Simulation summary

formula, space group, method, remark, onset of direct absorption at 1 per μm [eV], calculated onset above band gap [eV], onset of direct absorption at 10 per μm [eV], direct absorption at 589 nm [per μm], efficiency of an ideal solar cell 0.5 μm thick by direct absorption [%]
AsClF2, Ama2, r2SCAN+rVV10 shifted to the HSE06 gap, -, 5.82, 0.23, 6.00, 0.00, 0.0
Ca2ZrTiSi2O10, P-1, r2SCAN shifted to the HSE06 gap, -, 5.22, 0.20, 5.53, 0.00, 0.0
rhombohedral Rb6SnCl8, R-3, r2SCAN+rVV10 shifted to the HSE06 gap, -, 4.77, 0.05, 4.77, 0.00, 0.0
tetragonal KCd2AcF8, I-4m2, r2SCAN shifted to the HSE06 gap, -, 6.83, 0.47, 7.36, 0.00, 0.0
Li3Pm2DyS6, C2/m, r2SCAN shifted to the HSE06 gap, 4f levels left out, 3.62, 0.91, 3.70, 0.00, 0.7
monoclinic KNa2Ag3Cl6, C2/m, r2SCAN+rVV10 shifted to the HSE06 gap, -, 4.80, 0.86, 5.90, 0.00, 0.0
monoclinic Cs2CdV2O6Cl2, Cm, r2SCAN shifted to the HSE06 gap, -, 4.41, 0.23, 4.60, 0.00, 0.0
monoclinic Ni(H2PO4)2·2H2O, P21/c, r2SCAN+U+rVV10 shifted to the HSE06 gap, -, 6.13, 0.08, 7.06, 0.00, 0.0
monoclinic Li2CrF6, P21/c, r2SCAN+U shifted to the HSE06 gap, -, 3.19, 0.04, 3.49, 0.00, 2.0
Pb2PtF8, C2/m, r2SCAN shifted to the HSE06 gap, -, 3.69, 0.32, 4.45, 0.00, 0.6
Er(SO4)(OH), P21/c, r2SCAN shifted to the HSE06 gap, 4f levels left out, 7.98, 0.25, 8.21, 0.00, 0.0
Nb3O7F, Cm, r2SCAN shifted to the HSE06 gap, -, 4.82, 0.93, 5.10, 0.00, 0.0
tetragonal Ni2O(SO4), I41/amd, r2SCAN+U shifted to the HSE06 gap, -, 4.41, 0.27, 5.13, 0.00, 0.0
KPmSe2, R-3m, r2SCAN+rVV10 shifted to the HSE06 gap, 4f levels left out, 3.32, 0.69, 3.43, 0.00, 1.6
hexagonal K2PaF6, P-62m, r2SCAN shifted to the HSE06 gap, -, 3.15, 0.00, 8.47, 0.00, 1.5
orthorhombic Rb3FeS3, Cmce, r2SCAN+rVV10 shifted to the HSE06 gap, -, 2.85, 0.05, 3.18, 0.00, 6.4